DFT results

AgNiO(AsO4) in #2
functional: r2SCAN+U
electrons per atom (filled shells, As 4p): 1.2
band centre from the valence band top (filled shells, As 4p): -5.46 eV
electrons per atom (filled shells, O 2p): 5.0
band centre from the valence band top (filled shells, O 2p): -3.31 eV

CuInCr4Te8 in #216
functional: r2SCAN+rVV10
mean Bader charge (Cu): 0.27 e
mean Bader charge (In): 0.80 e
mean Bader charge (Cr): 1.03 e
mean Bader charge (Te): -0.65 e

BaRhAl in Pnma
functional: r2SCAN
computed band gap: 0.00 eV

MgTi4GaC2 in P-6m2
functional: r2SCAN
volume: 14.5 Å³/atom

AuGaTe2 in #1
functional: r2SCAN+SOC
valence spin splitting: 200 meV
conduction spin splitting: 47 meV
conduction spin splitting coefficient α: 0.64 eV Å

BaFeAl3 in #221
functional: r2SCAN
remark: With all its spins parallel, the crystal lies 43 meV per spin above this order in r2SCAN, which is far less than in the model. So its spins don't follow the model, and none of these values can be relied on
mean spins with what they induce (Fe): 1.18 μB

CeZrMoO6 in #102
functional: r2SCAN+U
computed least direct gap: 1.07 eV

LiPuO3 in #62
functional: HSE06
computed band gap: 2.00 eV

CsKGa2Cl8 in #148
functional: r2SCAN+rVV10
mean electron mass: 0.63 m_e

BaGdAgSe2S in #63
functional: HSE06
computed band gap: 2.15 eV

Ca3Zn2 in #71
functional: r2SCAN
colour CIELAB (L*): 88
colour CIELAB (a*): -1
colour CIELAB (b*): 7
colour CIELAB (C*): 7

Ta2Sb2S7 in #44
functional: r2SCAN+rVV10
distance to the next valence band: 1.05 eV